First-principles data

When Pt(MeCp)Me3 adsorbed on bare RuAl(110) (coverage 1.00 per nm², intact) is calculated with r²SCAN+rVV10 (remark: partly dissociated, with a bond stretched by over 18%; at best metastable, as a reacted form is lower in r2SCAN+rVV10), the maximum change in C–C bond length upon adsorption is 0.118 angstrom.